ωB97M-V//r2SCAN+rVV10 run on amorphous Si₃N₄ surface with 4.3 NH₂ nm⁻² and 4.3 NH nm⁻², reaction N-H* + HfCpCl3 → N-Hf(C5H5)Cl2* + HCl (HfCpCl3 = trichloro(cyclopentadienyl)hafnium) at a full inhibitor layer of acetylacetone (enol) (bound by Hacac + NH2* → C5H7O2* + NH3; 3.4 per nm²), A = 1.16 nm² per cell (remark: not checked against measurements; from a constrained structure, not a true saddle; its edge-sharing tetrahedra may be unusually reactive; one patch of a glass that a learned potential made; the slab has a lower form) finished: TS energy relative to separated reactants = 4.89 eV, barrier height measured from the adsorbed state = 6.06 eV, inhibitor-induced shift in transition-state energy (inhibited minus uninhibited surface, each at its best site) = 5.60 eV